* B20 FeGe [P2<sub>1</sub>3]: Meep, on r²SCAN wire-grid extinction ratio (ER) at λ = 193 nm 22.7 dB, wire-grid transmittance T at λ = 193 nm 37 %
* tantalum niobium carbide TaNb<sub>4</sub>C<sub>4</sub> [C2/m]: Meep, on r²SCAN+rVV10 wire-grid extinction ratio (ER) at λ = 193 nm 26.1 dB, wire-grid transmittance T at λ = 193 nm 30 %
* Lu2Mn2O7 [Fd-3m]: Meep, on r²SCAN+U with the gap of HSE06 wire-grid extinction ratio (ER) at λ = 193 nm 22.0 dB, wire-grid transmittance T at λ = 193 nm 29 %
* Th4Co3Sb8 [P-42m], gap: HSE06, wavelength: 193, period: 100, width: 30, height: 150: Meep, on r²SCAN+rVV10 wire-grid extinction ratio (ER) at λ = 193 nm 19.8 dB, wire-grid transmittance T at λ = 193 nm 30 %
* Y-Sc-Ga compound Y<sub>5</sub>Sc<sub>4</sub>Ga<sub>4</sub> [I4/m]: Meep, on r²SCAN wire-grid extinction ratio (ER) at λ = 193 nm 19.0 dB, wire-grid transmittance T at λ = 193 nm 30 %
* zinc manganese selenide ZnMn<sub>2</sub>Se<sub>4</sub> [Fd-3m]: Meep, on r²SCAN wire-grid extinction ratio (ER) at λ = 193 nm 23.7 dB, wire-grid transmittance T at λ = 193 nm 28 %
* CaLa<sub>4</sub>Si<sub>3</sub>O<sub>13</sub> [P-3]: Meep, on r²SCAN with the gap of HSE06 wire-grid extinction ratio (ER) at λ = 193 nm 0.7 dB, wire-grid transmittance T at λ = 193 nm 93 %
* chalcopyrite ZnSiAs<sub>2</sub>: Meep, on r²SCAN with the gap of HSE06 wire-grid extinction ratio (ER) at λ = 193 nm 21.8 dB, wire-grid transmittance T at λ = 193 nm 36 %
* L10 PdAu: Meep, on r²SCAN wire-grid extinction ratio (ER) at λ = 193 nm 15.1 dB, wire-grid transmittance T at λ = 193 nm 25 %
* gallium aluminum antimonide GaAl<sub>3</sub>Sb<sub>4</sub> [P-43m]: Meep, on r²SCAN+rVV10 with the gap of HSE06 wire-grid extinction ratio (ER) at λ = 193 nm 14.2 dB, wire-grid transmittance T at λ = 193 nm 33 %
* MgPt2Sn2 [Pmmn]: Meep, on r²SCAN+rVV10 wire-grid extinction ratio (ER) at λ = 193 nm 18.4 dB, wire-grid transmittance T at λ = 193 nm 28 %
* copper nickel selenide Cu<sub>2</sub>Ni<sub>3</sub>Se<sub>8</sub> [C2/m], gap: HSE06, wavelength: 193, period: 100, width: 30, height: 150: an index that was given by hand (remark: with an index that was given by hand) wire-grid extinction ratio (ER) at λ = 193 nm 20.1 dB, wire-grid transmittance T at λ = 193 nm 27 %, 193 nm refractive index (RI) of the film 1.64, thin-film extinction coefficient (k) at λ = 193 nm 1.41